Relaxed structures from a DFT study of interstitial H in amorphous In-W oxide (In:W = 14:1)

They can include metastable forms and reference structures, such as a clean host or a free molecule. Learned potentials proposed many of the starting structures, and made any amorphous part.

A periodic cell (HIn56O96W4, charge +1), relaxed in r2SCAN:
157
Lattice="12.6069 0 0 0 12.6069 0 0 0 12.6069" pbc="T T T"
In 2.119 11.431 0.004
In 6.612 3.107 0.205
O 4.44 3.824 0.228
O 1.201 9.442 0.233
O 8.266 1.766 0.436
O 12.064 4.679 0.509
O 5.383 1.333 0.582
In 1.48 5.314 0.555
In 10.89 12.554 0.792
O 9.361 4.367 0.908
O 11.101 2.083 0.956
O 1.722 3.149 0.982
In 10.642 6.143 1.04
O 8.925 8.263 1.041
O 8.977 11.638 1
In 7.058 12.596 1.006
O 2.595 0.537 1.172
O 6.691 6.534 1.188
O 5.887 10.83 1.313
O 0.045 11.604 1.302
In 4.831 5.621 1.431
In 3.647 2.232 1.49
O 12.163 7.527 1.531
In 2.78 8.527 1.488
O 2.902 6.419 1.616
In 6.682 8.632 1.717
O 2.819 10.619 1.907
O 6.288 4.03 2.07
In 12.391 9.661 2.083
In 12.514 3.18 2.216
In 9.29 2.208 2.359
In 8.028 5.272 2.375
O 4.728 8.537 2.568
O 0.97 5 2.738
In 1.497 12.286 2.777
O 10.466 0.354 2.944
O 9.825 6.241 2.939
O 7.699 0.649 2.959
In 4.558 10.828 3.025
In 9.01 11.387 3.047
O 1.326 8.555 3.166
O 10.509 9.863 3.166
O 7.762 9.505 3.283
O 0.793 1.589 3.385
O 3.742 3.035 3.411
In 0.189 6.821 3.598
In 9.415 8.105 3.636
O 10.904 3.006 3.71
O 4.685 5.638 3.676
O 8.186 3.596 3.784
In 2.703 4.954 3.9
O 7.318 6.575 4.019
O 0.26 10.883 3.968
O 3.227 12.593 4.015
In 5.815 3.819 4.117
In 11.588 1.148 4.534
In 4.335 7.683 4.53
O 3.64 9.735 4.746
O 5.793 11.511 4.678
O 11.348 7.95 4.821
In 2.553 1.852 4.857
O 2.375 6.835 4.913
In 7.33 0.642 4.995
O 12.294 5.276 4.99
In 1.592 9.665 5.045
In 11.125 10.201 5.196
O 8.752 11.398 5.207
O 5.977 2.224 5.32
In 7.145 9.963 5.318
In 9.593 3.568 5.369
O 6.033 8.171 5.604
O 9.318 1.517 5.696
O 2.455 3.855 5.665
O 8.634 8.234 5.652
W 7.387 6.574 5.858
In 3.871 11.701 5.871
O 11.387 12.188 5.918
O 0.604 1.76 5.989
O 8.958 5.576 5.966
O 6.085 5.307 6.147
In 11.112 6.29 6.261
O 1.833 11.321 6.337
In 0.502 3.9 6.465
O 3.57 1.162 6.67
O 0.779 8.706 6.791
H 3.535 3.706 6.861
O 10.979 3.871 6.986
In 2.045 7.086 7.002
O 7.037 0.338 7.058
O 4.085 7.305 7.098
In 0.468 12.588 7.137
In 9.612 12.557 7.114
O 10.499 10.059 7.197
In 5.57 1.881 7.345
O 7.249 9.982 7.482
O 4.407 10.573 7.492
O 0.556 5.815 7.559
O 4.073 3.607 7.711
O 7.21 7.225 7.66
In 8.906 8.713 7.766
O 10.51 7.275 7.87
In 5.482 8.783 7.988
In 4.86 5.644 8.055
O 7.116 3.079 8.199
O 11.368 0.891 8.321
In 11.994 8.985 8.377
In 2.667 1.98 8.51
O 0.973 3.262 8.508
In 6.683 11.681 8.675
O 1.761 0.09 8.867
In 11.31 2.984 8.889
O 4.945 0.487 8.99
O 8.766 12.19 9.089
O 8.624 5.147 9.191
In 3.464 11.236 9.211
O 3.01 6.018 9.423
O 12.11 10.795 9.506
In 0.833 5.438 9.625
O 5.721 4.731 9.673
O 9.873 8.855 9.676
O 2.79 9.031 9.653
O 5.586 10.239 9.686
W 7.546 3.868 9.76
In 10.231 6.514 9.811
O 5.104 7.534 9.763
O 12.506 7.506 9.808
In 12.339 0.212 10.108
O 11.388 4.781 10.082
In 10.117 10.862 10.219
O 9.252 2.825 10.27
O 3.353 2.313 10.541
O 6.717 2.274 10.737
W 3.402 7.72 10.722
O 12.092 2.303 10.787
O 8.365 7.267 10.847
In 3.868 4.423 10.866
In 8.483 0.904 10.951
In 4.966 0.921 11.079
O 1.739 4.408 11.233
O 10.441 0.047 11.306
O 8.389 10.225 11.307
O 3.809 11.632 11.29
O 6.729 12.281 11.411
O 7.31 4.664 11.544
In 6.477 6.667 11.457
O 1.069 0.273 11.598
O 1.875 7.078 11.601
In 1.415 2.309 11.708
In 5.666 10.362 11.744
O 4.457 6.252 11.847
O 10.616 7.127 11.812
In 12.472 8.284 11.761
W 9.072 8.669 11.888
In 10.672 3.455 11.963
O 3.937 8.819 12.097
O 10.783 9.62 12.07
O 6.771 8.659 12.236

A periodic cell (HIn56O96W4, charge +1), relaxed in HSE06:
157
Lattice="12.6069 0 0 0 12.6069 0 0 0 12.6069" pbc="T T T"
In 6.585 3.102 0.218
O 1.198 9.46 0.227
O 4.409 3.84 0.263
O 8.238 1.784 0.492
O 12.065 4.688 0.53
O 5.361 1.344 0.588
In 1.481 5.293 0.564
O 9.359 4.502 0.786
In 10.877 12.557 0.797
O 11.046 2.094 0.99
O 1.688 3.127 0.96
In 10.654 6.192 1.004
O 8.962 8.299 0.999
O 8.973 11.67 1.027
In 7.038 12.605 1.028
O 2.602 0.518 1.178
O 6.69 6.558 1.207
O 5.879 10.839 1.324
O 0.022 11.604 1.314
In 4.83 5.642 1.428
In 3.611 2.232 1.476
In 2.768 8.529 1.482
O 2.89 6.429 1.587
O 12.144 7.554 1.575
In 6.679 8.648 1.706
O 2.813 10.612 1.903
O 6.305 4.051 2.062
In 12.396 9.664 2.095
In 12.502 3.18 2.217
In 8.056 5.257 2.343
In 9.28 2.131 2.418
O 4.724 8.537 2.557
O 0.975 4.992 2.748
In 1.51 12.274 2.767
O 9.809 6.269 2.898
O 10.462 0.338 2.975
O 7.681 0.604 2.988
In 4.543 10.813 3.026
In 8.999 11.373 3.06
O 1.327 8.557 3.176
O 10.51 9.871 3.18
O 7.77 9.474 3.275
O 0.811 1.576 3.356
O 3.732 3.011 3.397
In 0.186 6.827 3.591
In 9.433 8.106 3.638
O 8.259 3.56 3.719
O 4.665 5.611 3.654
O 10.944 2.97 3.755
In 2.695 4.938 3.91
O 7.3 6.465 4.041
O 0.26 10.886 3.971
O 3.22 12.572 4.024
In 5.783 3.8 4.064
In 11.656 1.122 4.513
In 4.343 7.68 4.498
O 3.635 9.722 4.745
O 5.778 11.469 4.671
O 11.337 7.94 4.811
In 2.559 1.83 4.856
O 2.427 6.825 4.906
In 7.303 0.616 5.011
O 12.353 5.328 5.035
In 1.598 9.684 5.042
In 11.13 10.216 5.185
O 8.727 11.384 5.209
O 6.016 2.267 5.311
In 7.137 9.932 5.308
In 9.593 3.53 5.374
O 2.454 3.826 5.647
O 6.038 8.127 5.565
O 8.625 8.191 5.628
O 9.232 1.517 5.747
W 7.371 6.541 5.857
In 3.876 11.685 5.881
O 11.39 12.203 5.929
O 0.62 1.746 5.966
O 8.947 5.533 5.97
O 6.071 5.312 6.201
In 11.059 6.278 6.226
O 1.831 11.337 6.321
In 0.528 3.903 6.48
O 3.586 1.153 6.659
O 0.788 8.713 6.768
H 3.517 3.69 6.855
O 6.907 0.321 7.031
O 11.009 3.853 6.972
In 2.054 7.104 6.962
In 0.488 12.605 7.145
In 9.651 12.6 7.121
O 4.085 7.311 7.158
O 10.506 10.016 7.154
In 5.559 1.913 7.328
O 7.234 9.958 7.465
O 4.398 10.561 7.507
O 0.668 5.782 7.601
O 7.226 7.234 7.644
O 4.054 3.597 7.698
In 8.905 8.692 7.731
O 10.524 7.246 7.866
In 5.483 8.777 8.02
In 4.837 5.632 8.075
O 7.115 3.041 8.247
O 11.391 0.912 8.331
In 11.985 8.992 8.34
In 2.702 1.946 8.527
O 0.99 3.182 8.49
In 6.671 11.677 8.632
O 1.778 0.07 8.866
In 11.398 3.012 8.888
O 4.913 0.501 9.01
O 8.752 12.207 9.042
O 8.593 5.133 9.233
In 3.487 11.25 9.222
O 3.059 6.018 9.483
O 12.066 10.825 9.453
O 9.854 8.863 9.634
O 5.688 4.68 9.658
In 0.86 5.534 9.666
O 2.837 9.029 9.68
O 5.607 10.27 9.692
W 7.52 3.857 9.79
In 10.21 6.506 9.8
O 5.137 7.549 9.799
O 12.553 7.574 9.775
In 12.317 0.212 10.121
O 11.421 4.816 10.05
In 10.087 10.875 10.167
O 9.21 2.84 10.342
O 3.346 2.322 10.562
W 3.43 7.721 10.739
O 6.701 2.266 10.773
O 12.06 2.316 10.811
In 3.875 4.432 10.892
O 8.393 7.265 10.876
In 8.471 0.917 10.99
In 4.966 0.919 11.088
O 1.735 4.426 11.232
O 10.416 0.039 11.304
O 8.406 10.232 11.294
O 3.813 11.628 11.3
O 7.229 4.665 11.549
In 6.5 6.693 11.495
O 6.736 12.294 11.452
O 1.064 0.288 11.588
O 1.881 7.09 11.58
In 1.397 2.332 11.67
In 12.494 8.344 11.707
In 5.676 10.374 11.746
O 10.67 7.171 11.77
O 4.486 6.258 11.863
W 9.108 8.691 11.865
In 10.647 3.472 11.986
O 10.798 9.644 12.012
O 3.946 8.808 12.119
O 6.786 8.686 12.24
In 2.12 11.446 12.605

A periodic cell (HIn56O96W4, charge +1), relaxed in r2SCAN:
157
Lattice="12.6069 0 0 0 12.6069 0 0 0 12.6069" pbc="T T T"
In 2.109 11.446 0.051
In 6.629 3.074 0.211
O 4.514 3.804 0.161
O 1.155 9.479 0.294
O 8.285 1.753 0.402
O 12.1 4.688 0.452
In 1.53 5.332 0.467
O 5.401 1.315 0.601
In 10.918 12.566 0.797
O 11.142 2.089 0.942
O 1.772 3.183 0.937
O 9.39 4.305 0.95
In 10.662 6.098 1.046
O 8.995 11.653 0.999
In 7.069 12.581 1.01
O 6.636 6.497 1.106
O 8.84 8.275 1.065
O 2.618 0.536 1.229
O 5.891 10.821 1.321
In 4.802 5.581 1.417
O 0.055 11.643 1.383
In 3.669 2.237 1.484
O 12.104 7.564 1.544
In 2.744 8.533 1.546
O 2.906 6.418 1.63
In 6.659 8.602 1.721
O 2.808 10.634 1.978
O 6.28 4.011 2.07
In 12.408 9.694 2.13
In 12.553 3.193 2.196
In 9.313 2.235 2.332
In 8.006 5.272 2.336
O 4.721 8.554 2.592
O 0.966 5.024 2.693
In 1.519 12.309 2.846
O 10.462 0.377 2.945
O 9.798 6.254 2.91
O 7.698 0.665 2.956
In 4.575 10.803 3.046
In 9.007 11.413 3.045
O 1.307 8.538 3.199
O 10.514 9.908 3.166
O 7.754 9.526 3.282
O 0.802 1.624 3.391
O 3.77 3.049 3.405
O 4.677 5.644 3.649
In 0.146 6.812 3.573
In 9.433 8.143 3.564
O 10.916 3.015 3.675
O 8.183 3.607 3.766
In 2.69 4.983 3.88
O 7.309 6.66 3.91
O 0.287 10.874 4.034
O 3.207 0.05 4.128
In 5.818 3.793 4.128
In 11.593 1.169 4.531
In 4.329 7.661 4.532
O 5.775 11.535 4.707
O 11.34 7.995 4.815
O 3.628 9.735 4.777
In 2.575 1.931 4.912
O 12.179 5.27 4.916
O 2.38 6.857 4.946
In 7.37 0.669 5.001
In 1.584 9.619 5.117
In 11.111 10.236 5.207
O 8.754 11.397 5.212
In 9.623 3.609 5.312
In 7.129 9.988 5.311
O 5.984 2.2 5.38
O 2.369 3.91 5.622
O 6.032 8.186 5.564
O 8.628 8.248 5.639
O 9.321 1.548 5.692
W 7.447 6.63 5.741
O 6.212 5.205 5.913
O 9.005 5.643 5.855
In 3.843 11.682 5.902
O 11.378 12.214 5.93
O 0.597 1.775 5.995
In 11.15 6.354 6.268
In 0.437 3.927 6.416
O 1.828 11.308 6.423
O 3.595 1.352 6.797
O 0.847 8.65 6.866
O 10.928 3.859 6.968
O 7.15 0.307 7.101
In 2.104 6.992 7.055
O 4.202 7.074 7.141
In 9.608 12.591 7.135
In 0.469 0.023 7.153
O 10.518 10.041 7.211
In 5.627 1.756 7.408
O 0.428 5.84 7.49
O 7.206 9.907 7.478
O 4.353 10.537 7.524
O 7.114 7.093 7.589
In 5.297 5.377 7.822
In 8.903 8.727 7.768
O 10.456 7.286 7.876
In 5.41 8.712 7.973
O 6.768 3.344 8.218
O 11.332 0.875 8.332
In 12.022 8.978 8.396
In 2.616 2.225 8.52
O 0.821 3.335 8.493
O 3.757 4.12 8.601
In 6.73 11.604 8.719
O 1.747 0.234 8.882
In 11.217 2.963 8.866
O 5.032 0.4 9.01
H 3.056 5.699 8.976
O 8.689 5.09 9.128
O 8.786 12.138 9.123
O 2.509 6.475 9.25
In 3.422 11.304 9.222
O 12.111 10.776 9.538
In 0.632 5.397 9.595
O 9.784 8.845 9.704
O 5.593 10.197 9.697
W 7.563 3.916 9.812
O 5.952 5.139 9.799
In 10.178 6.549 9.829
O 4.867 7.682 9.837
O 12.37 7.484 9.867
O 2.62 9.239 9.856
In 12.351 0.21 10.108
O 11.263 4.756 10.121
O 9.228 2.76 10.183
In 10.131 10.83 10.286
O 3.32 2.192 10.615
O 6.671 2.301 10.692
O 12.095 2.311 10.76
In 3.949 4.308 10.77
O 8.27 7.244 10.839
W 3.278 7.868 10.818
In 8.487 0.878 10.943
In 4.965 0.895 11.097
O 1.794 4.433 11.114
O 10.454 0.047 11.318
O 8.341 10.216 11.338
O 3.804 11.636 11.317
In 6.346 6.656 11.397
O 6.736 12.284 11.421
O 7.463 4.609 11.571
O 1.008 0.266 11.669
In 1.412 2.309 11.689
O 1.771 7.137 11.719
In 5.649 10.366 11.75
O 4.275 6.216 11.754
In 12.407 8.283 11.835
In 10.688 3.44 11.949
O 10.513 7.116 11.854
W 8.981 8.637 11.896
O 10.715 9.6 12.085
O 6.707 8.63 12.225
O 3.893 8.864 12.22

A periodic cell (HIn56O96W4, charge +1), relaxed in HSE06:
157
Lattice="12.6069 0 0 0 12.6069 0 0 0 12.6069" pbc="T T T"
In 2.128 11.459 0.055
In 6.608 3.073 0.238
O 4.488 3.821 0.192
O 1.159 9.489 0.289
O 8.264 1.765 0.468
O 12.109 4.694 0.471
In 1.531 5.318 0.463
O 5.381 1.324 0.61
In 10.918 12.569 0.812
O 1.756 3.167 0.924
O 9.412 4.366 0.898
O 11.122 2.09 0.966
In 10.669 6.123 1.025
O 8.853 8.295 1.012
O 8.997 11.682 1.004
In 7.052 12.586 1.028
O 6.629 6.497 1.119
O 2.631 0.523 1.25
O 5.9 10.809 1.313
In 4.802 5.589 1.433
O 0.05 11.64 1.394
In 3.651 2.24 1.494
In 2.733 8.53 1.534
O 2.905 6.427 1.581
O 12.101 7.577 1.555
In 6.662 8.592 1.691
O 2.816 10.627 1.978
O 6.275 4.018 2.095
In 12.415 9.696 2.14
In 12.555 3.188 2.201
In 8.024 5.239 2.31
In 9.317 2.189 2.367
O 4.719 8.541 2.585
O 0.976 5.019 2.7
O 9.765 6.284 2.868
In 1.531 12.304 2.85
O 10.455 0.362 2.969
O 7.686 0.609 2.974
In 4.587 10.742 3.029
In 8.999 11.387 3.028
O 1.302 8.542 3.201
O 10.52 9.906 3.166
O 7.766 9.467 3.259
O 0.803 1.609 3.382
O 3.756 3.034 3.417
O 4.638 5.629 3.649
In 0.149 6.812 3.57
In 9.46 8.141 3.581
O 10.945 2.983 3.701
O 8.241 3.57 3.722
In 2.673 4.963 3.901
O 7.273 6.516 3.933
O 0.272 10.885 4.047
In 5.791 3.796 4.136
O 3.179 0.055 4.172
In 11.629 1.145 4.523
In 4.307 7.651 4.531
O 5.753 11.468 4.683
O 11.342 7.992 4.804
O 3.59 9.709 4.775
In 2.572 1.924 4.941
O 12.163 5.284 4.919
O 2.374 6.838 4.949
In 7.37 0.645 4.998
In 1.551 9.627 5.124
In 11.073 10.282 5.199
O 8.754 11.352 5.174
In 9.633 3.593 5.308
In 7.134 9.948 5.283
O 6.014 2.202 5.366
O 6.051 8.142 5.486
O 2.33 3.894 5.619
O 8.612 8.19 5.625
O 9.273 1.553 5.713
W 7.421 6.585 5.731
O 8.978 5.607 5.869
In 3.831 11.621 5.875
O 0.599 1.764 5.995
O 6.172 5.18 5.968
O 11.361 12.239 5.967
In 11.137 6.371 6.255
In 0.415 3.932 6.416
O 1.819 11.311 6.428
O 3.613 1.43 6.834
O 0.837 8.66 6.866
O 10.932 3.819 6.969
O 7.126 0.275 7.066
In 2.084 7.012 7.05
O 4.173 7.169 7.126
In 0.479 0.033 7.169
In 9.62 0.075 7.172
O 10.522 9.981 7.172
In 5.646 1.752 7.392
O 7.197 9.885 7.449
O 0.424 5.846 7.481
O 4.361 10.584 7.545
O 7.061 7.087 7.573
In 8.895 8.706 7.74
In 5.264 5.516 7.856
O 10.427 7.252 7.875
In 5.4 8.754 8.003
O 6.867 3.205 8.293
O 11.343 0.913 8.356
In 12 8.992 8.383
In 2.63 2.279 8.52
O 0.832 3.355 8.492
O 3.76 4.202 8.628
In 6.741 11.601 8.685
O 1.762 0.264 8.875
In 11.245 2.989 8.889
O 5.069 0.405 9.023
H 3.034 5.686 8.98
O 8.78 12.17 9.112
O 8.707 5.057 9.168
O 2.505 6.485 9.229
In 3.429 11.369 9.223
O 12.075 10.824 9.479
In 0.641 5.427 9.588
O 9.77 8.865 9.666
O 5.639 10.207 9.693
W 7.564 3.905 9.835
O 5.994 5.125 9.758
In 10.182 6.544 9.825
O 12.372 7.523 9.849
O 4.867 7.666 9.81
O 2.66 9.247 9.859
In 12.344 0.221 10.128
O 11.295 4.775 10.117
O 9.244 2.774 10.277
In 10.115 10.845 10.261
O 3.34 2.213 10.604
O 6.684 2.297 10.757
O 12.105 2.319 10.782
In 3.951 4.322 10.787
O 8.288 7.242 10.834
W 3.291 7.875 10.807
In 8.489 0.894 10.996
In 4.988 0.902 11.099
O 1.797 4.447 11.112
O 10.451 0.041 11.328
O 8.35 10.215 11.328
O 3.821 11.644 11.311
In 6.371 6.641 11.403
O 6.75 12.294 11.462
O 1.043 0.273 11.65
O 7.4 4.606 11.597
In 1.426 2.32 11.668
O 4.304 6.218 11.723
O 1.784 7.148 11.686
In 5.68 10.37 11.736
O 10.539 7.135 11.832
In 12.42 8.304 11.815
W 9 8.644 11.864
In 10.692 3.447 11.971
O 10.724 9.603 12.03
O 6.712 8.623 12.205
O 3.902 8.853 12.206

A periodic cell (HIn56O96W4, charge +1), relaxed in r2SCAN:
157
Lattice="12.6069 0 0 0 12.6069 0 0 0 12.6069" pbc="T T T"
In 2.134 11.422 0.032
In 6.628 3.149 0.24
O 4.475 3.831 0.225
O 1.217 9.459 0.219
O 12.004 4.697 0.418
O 8.265 1.813 0.475
In 1.416 5.333 0.516
O 5.395 1.353 0.585
O 9.296 4.532 0.789
In 10.554 6.241 0.815
In 10.878 12.561 0.814
O 9.032 8.124 0.889
In 7.038 0.015 1.01
O 11.034 2.098 0.988
O 1.719 3.164 0.999
O 8.953 11.66 0.984
O 2.628 0.498 1.219
O 6.721 6.547 1.213
O 12.137 7.548 1.308
O 5.874 10.837 1.311
O 0.019 11.596 1.316
In 3.648 2.223 1.471
In 4.867 5.612 1.462
In 2.691 8.47 1.581
O 2.891 6.324 1.673
In 6.644 8.635 1.704
In 12.352 9.635 2.046
O 2.756 10.57 1.96
O 6.324 4.062 2.122
In 12.494 3.152 2.18
In 8.108 5.284 2.423
In 9.274 2.147 2.452
O 4.693 8.516 2.568
O 0.81 5.021 2.674
In 1.471 12.252 2.812
O 10.05 6.308 2.896
O 10.453 0.33 2.977
O 7.668 0.63 2.974
In 4.513 10.823 3.026
In 8.958 11.364 3.02
O 10.449 9.837 3.09
O 1.175 8.361 3.156
O 7.734 9.473 3.258
O 0.789 1.575 3.358
O 3.748 3.065 3.359
In 12.347 6.702 3.386
O 10.958 3.013 3.714
In 2.619 4.99 3.714
O 4.648 5.67 3.677
In 9.362 8.078 3.701
O 8.305 3.613 3.764
O 7.434 6.59 4.042
O 0.258 10.796 3.95
O 3.179 12.564 4.048
In 5.737 3.861 4.14
In 11.624 1.184 4.541
In 4.347 7.688 4.551
O 3.519 9.673 4.713
O 5.728 11.458 4.681
O 11.373 8.112 4.801
In 2.59 1.885 4.858
O 2.379 6.838 4.926
In 7.321 0.671 5.007
O 12.139 5.348 5.044
In 1.478 9.448 5.042
In 11.056 10.312 5.114
O 8.739 11.371 5.172
O 5.954 2.248 5.3
In 7.098 9.954 5.317
In 9.717 3.661 5.38
O 2.334 3.911 5.465
O 9.292 1.56 5.682
O 5.967 8.178 5.679
O 8.583 8.229 5.666
H 2.413 6.417 5.798
W 7.365 6.53 5.932
In 3.74 11.59 5.881
O 11.391 12.237 5.898
O 0.664 1.725 5.994
O 5.941 5.352 6.119
O 8.755 5.429 6.103
In 0.499 3.911 6.425
In 11.875 6.801 6.42
O 1.712 11.109 6.4
O 3.534 1.057 6.643
O 0.626 8.554 6.849
O 6.98 0.331 7.029
O 11.056 3.714 6.989
In 9.625 0.009 7.099
O 10.443 10.151 7.147
In 0.49 12.565 7.13
O 3.935 7.306 7.238
In 5.489 1.863 7.321
O 0.893 5.863 7.534
O 7.209 9.982 7.48
O 4.282 10.446 7.506
O 7.258 7.233 7.686
In 8.899 8.747 7.721
O 10.534 7.3 7.843
In 4.552 5.408 7.864
O 4.125 3.4 7.984
In 5.473 8.717 8.014
In 2.031 7.62 8.131
O 7.089 3.009 8.201
O 11.364 0.855 8.332
In 11.839 9.159 8.445
In 2.662 2.001 8.476
O 0.942 3.243 8.489
In 6.702 11.691 8.662
O 1.766 0.112 8.875
In 11.209 2.937 8.895
O 4.949 0.427 9.01
O 8.577 5.097 9.104
O 8.745 12.275 9.082
In 3.524 11.284 9.229
In 0.868 5.167 9.544
O 3.008 6.01 9.496
O 5.73 4.866 9.576
O 0.269 7.723 9.618
O 9.883 8.986 9.608
O 12.089 10.884 9.566
W 7.414 3.906 9.707
In 10.129 6.407 9.666
O 2.831 8.921 9.695
O 5.598 10.258 9.681
O 5.152 7.625 9.935
O 11.421 4.808 9.955
In 12.371 0.272 10.124
In 10.074 10.99 10.23
O 9.265 2.863 10.285
O 3.34 2.265 10.604
O 6.69 2.326 10.743
O 8.394 7.303 10.724
O 12.106 2.348 10.797
In 3.922 4.37 10.836
W 3.515 7.7 10.925
In 8.468 0.984 10.963
In 4.963 0.926 11.088
O 1.79 4.379 11.241
O 10.428 0.13 11.335
O 8.381 10.249 11.294
O 3.824 11.616 11.319
O 6.749 12.324 11.42
O 7.248 4.687 11.528
In 6.542 6.684 11.469
O 10.721 7.175 11.532
O 1.057 0.274 11.653
In 1.434 2.3 11.732
O 1.927 7.076 11.739
In 12.561 8.311 11.653
In 5.736 10.389 11.732
W 9.137 8.689 11.778
O 4.486 6.233 11.887
In 10.614 3.43 11.977
O 10.811 9.636 12.004
O 6.81 8.666 12.238
O 3.964 8.865 12.223

A periodic cell (HIn56O96W4, charge +1), relaxed in HSE06:
157
Lattice="12.6069 0 0 0 12.6069 0 0 0 12.6069" pbc="T T T"
In 2.143 11.423 0.018
O 1.227 9.468 0.214
In 6.617 3.151 0.271
O 4.461 3.839 0.268
O 12.004 4.707 0.429
O 8.253 1.827 0.513
In 1.417 5.316 0.518
O 5.386 1.364 0.595
O 9.3 4.607 0.729
In 10.57 6.275 0.792
O 9.076 8.147 0.833
In 10.871 12.558 0.823
In 7.028 0.023 1.031
O 11.022 2.099 1.021
O 1.697 3.148 0.998
O 8.955 11.687 1.009
O 2.621 0.498 1.197
O 6.719 6.563 1.228
O 12.135 7.576 1.319
O 5.869 10.847 1.315
O 0.001 11.588 1.324
In 3.631 2.22 1.476
In 4.866 5.63 1.464
O 2.882 6.335 1.648
In 2.676 8.472 1.58
In 6.633 8.647 1.695
O 2.76 10.572 1.949
O 6.338 4.082 2.14
In 12.355 9.638 2.065
In 12.497 3.15 2.203
In 8.133 5.275 2.413
In 9.285 2.097 2.486
O 4.684 8.52 2.558
O 0.81 5.025 2.675
In 1.49 12.239 2.793
O 10.047 6.335 2.87
O 10.455 0.315 3.001
O 7.664 0.602 2.991
In 4.505 10.809 3.023
In 8.952 11.348 3.03
O 10.45 9.839 3.105
O 1.175 8.369 3.166
O 7.743 9.439 3.245
O 0.81 1.551 3.342
O 3.73 3.049 3.36
In 12.345 6.71 3.387
O 8.398 3.596 3.705
In 2.597 4.989 3.73
O 4.615 5.659 3.656
In 9.374 8.075 3.717
O 11.015 2.973 3.773
O 0.258 10.803 3.955
O 3.174 12.554 4.046
In 5.676 3.859 4.118
O 7.426 6.528 4.054
In 11.685 1.143 4.529
In 4.348 7.695 4.524
O 3.507 9.668 4.71
O 5.712 11.417 4.665
O 11.376 8.11 4.799
In 2.578 1.862 4.863
O 2.422 6.83 4.931
In 7.307 0.654 5.013
In 1.479 9.466 5.049
O 12.188 5.389 5.059
In 11.058 10.319 5.109
O 8.709 11.355 5.159
O 6 2.29 5.288
In 7.087 9.927 5.306
In 9.704 3.616 5.389
O 2.29 3.879 5.437
O 9.219 1.553 5.727
O 5.958 8.155 5.654
O 8.565 8.183 5.651
H 2.463 6.448 5.816
W 7.341 6.496 5.927
In 3.743 11.583 5.879
O 11.387 12.24 5.92
O 0.667 1.698 5.991
O 5.896 5.366 6.128
O 8.688 5.359 6.111
In 0.484 3.904 6.42
In 11.904 6.827 6.43
O 1.712 11.127 6.389
O 3.547 1.05 6.629
O 0.64 8.561 6.843
O 6.863 0.313 6.993
O 11.057 3.695 6.98
In 9.66 0.054 7.117
O 10.436 10.103 7.101
In 0.497 12.563 7.153
In 5.486 1.891 7.294
O 3.924 7.312 7.291
O 7.195 9.955 7.464
O 4.285 10.463 7.52
O 0.9 5.87 7.563
O 7.254 7.224 7.665
In 8.891 8.72 7.691
O 10.538 7.282 7.845
O 4.113 3.401 7.922
In 4.539 5.411 7.888
In 5.461 8.715 8.031
In 2.016 7.63 8.159
O 11.357 0.908 8.341
O 7.094 2.977 8.252
In 11.817 9.183 8.429
In 2.691 1.998 8.477
O 0.962 3.223 8.472
In 6.687 11.684 8.613
O 1.783 0.127 8.87
In 11.196 2.963 8.908
O 4.948 0.443 9.032
O 8.721 12.295 9.043
O 8.556 5.081 9.157
In 3.55 11.326 9.229
O 12.02 10.978 9.439
In 0.911 5.104 9.529
O 3.02 5.98 9.515
O 5.704 4.812 9.574
O 0.294 7.841 9.602
O 9.861 9.015 9.567
W 7.388 3.897 9.738
In 10.129 6.388 9.657
O 2.867 8.897 9.706
O 5.619 10.278 9.683
O 11.458 4.827 9.912
O 5.167 7.612 9.95
In 12.343 0.301 10.134
In 10.043 11.015 10.181
O 9.268 2.868 10.329
O 3.355 2.278 10.614
O 8.418 7.309 10.73
O 6.701 2.325 10.783
O 12.104 2.365 10.816
In 3.93 4.377 10.88
W 3.528 7.69 10.932
In 8.463 0.996 10.998
In 4.974 0.929 11.1
O 10.41 0.124 11.338
O 1.797 4.364 11.255
O 8.408 10.253 11.302
O 3.832 11.615 11.317
O 7.187 4.689 11.544
In 6.566 6.709 11.5
O 10.76 7.185 11.495
O 6.759 12.336 11.458
O 1.056 0.266 11.632
In 12.591 8.32 11.639
In 1.44 2.287 11.733
O 1.934 7.067 11.716
W 9.185 8.703 11.74
In 5.752 10.401 11.727
O 4.506 6.232 11.895
O 10.846 9.641 11.927
In 10.608 3.432 12.017
O 6.805 8.686 12.245
O 3.962 8.848 12.222
